reduced-density amorphous InGaZnO4 (ρ = 5.53 g cm⁻³), In atom (with a share of the trapped electrons; neighbours O at 2.17, 2.22 and 2.22 Å; nearest metal Zn at 3.07 Å; 1.48 Å from the defect) at an O vacancy with one H 2.6 Å away (charge -1; as H on metal; the missing O was bonded to 2 In and 1 Zn; the metals nearest to the vacant site are In at 1.5 Å, In at 1.9 Å, Zn at 3.3 Å, Zn at 3.4 Å and Zn at 3.5 Å) by HSE06 ΔSCF on r2SCAN geometries (remark: not checked against measurements; a learned potential made the glass; the structure isn't a minimum in HSE06; metals trap two of the electrons, and in HSE06 such forms are almost never as stable as charge +1; without the cell's charged background, about 0.2 eV higher per unit of positive charge) -> In 3d core-level shift (CLS) from the mean In binding energy in the pristine film -0.07 eV
HfO2 (amorphous, 6.7 surface OH per nm²), C atom (in a molecule with no bond to the surface; bonded to 2 H and 2 C; one of 2 alike) of intact adsorbed 3-hexyne, adsorbed at an areal density of 0.84/nm² by r2SCAN on r2SCAN+rVV10 geometries (remark: one small patch, and a learned potential made the glass) -> ground-state q_Bader(C) 0.14 e, Bader charge on C in the core-hole state, including the charge of the hole -1.08 e, Bader electrons gained by the adsorbate upon core-hole creation (overestimates the charge transfer) 0.10, peak-to-peak variation of the initial-state carbon 1s shift among like atoms 0.21 eV
alpha-cristobalite SiO2 (101) surface carrying 4.9 × 10¹⁴ single silanols/cm², band of the torsion of OH bonded to Hf (mixed with the antisymmetric Zr-Cl stretch of Cl bonded to Zr; one mode per cell) at the reacting site after the step Hf-O-H* + ZrCl4 → Hf-O-ZrCl3* + HCl (earlier: HfCl4 binds at O-H and loses Cl as HCl, then H2O replaces the grafted group's Cl with OH, releasing HCl (three times)), supercell cross-section 1.6 nm² by rev-vdW-DF2 (remark: such values missed their lab check in r2SCAN+rVV10; the product may have lower forms; less sure, as it couples to atoms that were held) -> harmonic frequency 328 1/cm
Cl-covered Co(0001) at a coverage of 9.5 Cl atoms/nm², starting from the clean surface, reaction HCl(g) → Cl(surface) + 1/2 H2(g), 0.63 nm^2 surface supercell by r2SCAN+rVV10 (remark: this method missed its lab check) -> average reaction energy from zero to this coverage -1.33 eV
3C-SiC (F-43m), vanadium (V, which isn't a vacancy) on Si's site, net spin 1 μB at charge 0 and 2 μB at charge -1 by r2SCAN (remark: one charge would lose its carrier to a band; such barriers missed their lab check, and real ones can be far lower) -> classical barrier to electron trapping by the defect in charge state 0, from configuration-coordinate curves 0.14 eV, electron capture barrier from Marcus theory (initial charge state 0) 0.14 eV, height of the crossing point above the initial-state minimum in the configuration coordinate diagram, hole capture at q = -1 2.01 eV, activation barrier for capture of a hole at charge -1, Marcus model 2.04 eV
aluminum arsenide (F-43m), lattice As atom given an initial recoil energy, PKA coordinated by 4 Al, 144-atom supercell, 0 K, recoil direction [0.17 -1 0.01], 48° from the direction to a bonded neighbor, impact parameter 1.6 Å with the Al atom 4.4 Å ahead, single trajectory, PKA energy 17.2 eV by PBEsol on r2SCAN geometries (remark: not checked against measurements) -> trajectory's peak potential energy above that of the defect-free crystal 11.40 eV
palladium silicide (P-62m), diffusion of interstitial W by r2SCAN (remark: not checked against measurements; a lower, disordered structure isn't counted; the whole cell distorts, so it may depend on the cell's size) -> barrier to migration parallel to the (001) plane 2.08 eV, barrier to long-range 3D migration 2.37 eV, solution energy at the highest saddle point, relative to bulk W 4.82 eV
Dy-doped rocksalt AlN with 25% of the cation sites substituted, stress-free, Al36Dy12N48 SQS supercell, one configuration by PBEsol (remark: not checked against measurements) -> unit-cell dimension a 4.336 Å
reaction 2 Ni(CO)4(g) + 3/2 [Al(CH3)3]2(g) → Ni2Al3(s) + 9/2 C2H6(g) + 8 CO(g) by RPBE//rev-vdW-DF2 (remark: this method missed its lab check, putting depositions too far uphill) -> ZPE-uncorrected reaction energy (electronic energies only) 0.40 eV, Gibbs free energy of reaction at 200 °C and 1 bar partial pressure of each gas -4.93 eV, Gibbs free energy of reaction at 300 °C and 1 bar partial pressure of each gas -6.01 eV, Gibbs free energy of reaction at 400 °C and 1 bar partial pressure of each gas -7.05 eV
Mg at the coincidence boundary between W (001) and TiN (001), solute on the most open W site, one per 0.80 nm², 8:9 cell match, 45° rotation, TiN strain -0.2% and -0.2% by r2SCAN (remark: not checked against measurements; an idealized interface, with no sites tried inside the TiN) -> E_seg relative to a substitutional site in bulk W (negative if bound) 0.04 eV
the aqueous cleavage of the Si-N bond of SiF3-NHSi(NH2)3 (a cluster model of silicon nitride) by acid hydrolysis with H3O⁺, 3 further explicit waters, etchant at 1 mol/L, associative path by LC-ωPBE-D3(BJ)/SMD//B3LYP-D4 (remark: this method missed its lab check; in ωB97M-V/SMD it lies below a neighboring minimum, so is no barrier from that side) -> relative free energy of the second transition structure (H transfer) at 25 °C, with the sum of the isolated reactants set to zero -31.3 kJ/mol
an O vacancy near the interface of amorphous La2O3 on amorphous SiO2, 1.2 Å into the amorphous SiO2 from interface 1, total charge 0, reaction: Si-Si + H2 → Si-H + H-Si by r2SCAN (remark: one path at one site in one model; may include a change elsewhere in the stack; not checked against measurements) -> formation energy of the initial state from the neutral site and gas-phase H2 -0.02 eV, ΔE_TS vs. neutral site + H2(g) 2.15 eV, energy of the reaction-path end point relative to the neutral site and H2 at infinite separation -0.41 eV
aqueous-phase scission of the gallium–arsenic bond in Ga(OH)2(H2O)-AsH2 (a molecular model for GaAs) by H3PO4, 4 additional explicit water molecules, 1 M etchant, pathway in which the metal first binds the incoming group by r2SCAN-D4/SMD//B3LYP-D4 (remark: this method missed its lab check; includes the metal's uptake of water; the metal may hold too few waters) -> ΔG(separated reactants → product complex) at 25 °C -27.6 kJ/mol
rhombohedral perovskite lanthanum aluminate, complex of a Hf dopant on an Al site and a H interstitial defect, charge +1, C1 symmetry, local vibrational mode: the 3rd highest of 4 by PBEsol at r2SCAN's lattice (remark: its lab check passed, but had no case like this; may depend on the cell's size and k-points) -> harmonic vibrational frequency 831 1/cm
cubic yttrium oxide (Ia-3), complex of an O self-interstitial and an O self-interstitial, charge +1, spin 1/2, about C1 symmetry, nucleus: O with 1 O at 1.32 Å and 3 Y at 2.33 to 2.64 Å, 1.32 Å from the atom with the most spin by HSE06 -> principal component of A(¹⁷O) with the smallest absolute value 34.3 MHz, intermediate-magnitude principal value of the ¹⁷O hyperfine tensor 38.1 MHz, ¹⁷O A-tensor eigenvalue of largest magnitude -165 MHz, core spin-polarisation contribution to A_iso(¹⁷O) 53.7 MHz
gaseous Mo(O)H, name: hydridooxomolybdenum by G0W0@ωB97X-D3(BJ)//ωB97X-D3(BJ) (remark: not checked against measurements) -> BE of occupied level 7 (levels counted from the highest, degeneracies grouped) 13.2 eV, BE of occupied level 8 (levels counted from the highest, degeneracies grouped) 13.5 eV, BE of occupied level 9 (levels counted from the highest, degeneracies grouped) 13.7 eV, BE of occupied level 10 (levels counted from the highest, degeneracies grouped) 27.9 eV